First-principles data

- In$_{2}$GaAs$_{3}$(100) slab in Imm2, 8.4 Å slab: MACE-MPA-0 (machine-learned potential) γ$_{surf}$ 0.46 J/m^2
- rock-salt lead selenide(001) slab, 18.5 Å slab: DFT (PBEsol) γ$_{surf}$ 0.25 J/m^2